Computed values

Within DFT-r2SCAN, orthorhombic Na₂CoSe₂ in Ibam, no. 72 (at a temperature of 300 K) is found to have an a-axis lattice thermal conductivity of 1.5 W/mK, a LTC along the b-axis of 1.0 W/mK and a lattice part of the thermal conductivity along c of 1.4 W/mK.
Within DFT-HSE06, CaSi(PO4)2 in C2/m is found to have an electronic contribution to the dielectric constant of 2.70, a refractive index of 1.64, a refractive index anisotropy (Δn) of 0.014, a below-gap reflectance of 0.059 and an electronic contribution to the polarizability of 11.4 Å³ per formula unit.
CuZnCr4Se8 in F-43m was studied in DFT-r2SCAN, where its one-dimensional rms displacement of Cu atoms at 298 K equals 0.102 Å, its one-dimensional rms displacement of Zn atoms at 298 K equals 0.099 Å, its one-dimensional rms displacement of Cr atoms at 298 K equals 0.086 Å and its one-dimensional rms displacement of Se atoms at 298 K equals 0.086 Å.
Within DFT-r2SCAN, orthorhombic ZnAlF₅·2H₂O in Imma, no. 74 is found to have a largest phonon frequency in the Brillouin zone of 3673 cm-1, a highest zone-center longitudinal optical phonon frequency of 3673 cm-1, an average phonon frequency ⟨ω⟩ of 749 cm-1, a first-moment Debye temperature of 1438 K, a maximum phonon gap of 1843 cm-1 and an energy of zero-point lattice vibrations of 139.4 meV/atom.
Within r²SCAN+U, BaGd2NiO5 in Immm is found to have a mean phonon frequency ⟨ω⟩ for Ba atoms of 90 cm-1, a mean phonon frequency ⟨ω⟩ for Gd atoms of 145 cm-1, a mean phonon frequency ⟨ω⟩ for Ni atoms of 226 cm-1 and a mean phonon frequency ⟨ω⟩ for O atoms of 362 cm-1.
Within DFT-r2SCAN, kesterite-type copper zinc silicon selenide (at a temperature of 300 K) is found to have a κ_L of 4.8 W/mK, a monoisotopic lattice thermal conductivity of 4.9 W/mK, a lattice thermal conductivity including grain-boundary scattering (100 nm grains) of 2.2 W/mK, a thermal diffusivity due to phonons of 2.6 mm²/s, an isochoric volumetric heat capacity of 1.82 MJ/(m³ K) and an anharmonic phonon linewidth as a percentage of phonon frequency (weighted by heat capacity) of 2.3.
hexagonal W₂MoSe₂S₄ in P6̄m2, no. 187 was studied in r²SCAN and r²SCAN+rVV10, where its electronic contribution to the dielectric constant equals 10.9, its ionic contribution to the dielectric constant equals 0.12, its refractive index equals 3.30, its refractive index anisotropy (Δn) equals 1.455, its below-gap reflectance equals 0.286 and its electronic contribution to the polarizability equals 32.1 Å³ per formula unit.
Within r²SCAN+U, triclinic Y₄CoCr₃O₁₂ in P1̄, no. 2 is found to have a one-dimensional rms displacement of Y atoms at 298 K of 0.063 Å, a one-dimensional rms displacement of Co atoms at 298 K of 0.051 Å, a one-dimensional rms displacement of Cr atoms at 298 K of 0.053 Å and a one-dimensional rms displacement of O atoms at 298 K of 0.070 Å.